[one-shot HSE06 on r2SCAN+rVV10 orbitals and geometries] slab model of the orthorhombic Pca21 HfO2 (001) surface (free-standing, 8 cation layers), polar axis c, 1×2 cell, with 1 × (O²⁻ added on the positive face and O²⁻ taken off on the negative face) per 52 Å² cell (remark: not checked against measurements): surface formation energy (mean of both faces) = 1.94 J m⁻², energy difference E − Em (m: bulk monoclinic P21/c phase) = 467.4 meV per cation, parent bulk phase energy with the monoclinic (P21/c) bulk set to zero = 71.9 meV per cation
[r2SCAN on r2SCAN+rVV10 geometries] slab model of the orthorhombic Pca21 ZrO2 (010) surface (free-standing, 8 cation layers), polar axis c, with 2 × (O replaced by 2 F) on each face per 27 Å² cell (remark: not checked against measurements): surface formation energy (mean of both faces, relative to the crystal and free HF and H2O at 0 K) = -1.25 J m⁻², ΔE vs. bulk m-phase (P21/c) and free HF and H2O at 0 K = -211.3 meV per cation, parent bulk phase energy with the monoclinic (P21/c) bulk set to zero = 50.0 meV per cation, reaction energy ΔEr of the pristine film with HF, releasing H2O, per O replaced by 2 F (negative if favourable) = -2.603 eV, absolute difference in E_vac between the top and bottom surfaces = 0.00 eV
[r2SCAN on r2SCAN+rVV10 geometries] a free-standing (010) film of 6 cation layers cut from monoclinic (P21/c) Hf0.5Zr0.5O2, Hf and Zr in alternate planes, with 1 × (O added as a peroxide) on each face per 27 Å² cell (remark: not checked against measurements): surface formation energy (mean of both faces, relative to the crystal and free O2 at 0 K) = 1.43 J m⁻², energy with respect to the bulk monoclinic (P21/c) phase and isolated O2 at 0 K = 396.0 meV per cation, E_ads per O bound as peroxide (vs. bare film + O2, negative if favorable) = -0.052 eV, absolute difference in E_vac between the top and bottom surfaces = 0.01 eV
[PBEsol on r2SCAN+rVV10 geometries] 5-cation-layer free-standing (100) slab of α-PbO2-structured TiO2 (Pbcn), indexed on a 4.5 × 5.5 × 4.9 Å cell, bare (remark: not checked against measurements): surface formation energy (mean of both faces) = 1.30 J m⁻², absolute difference in E_vac between the top and bottom surfaces = 0.00 eV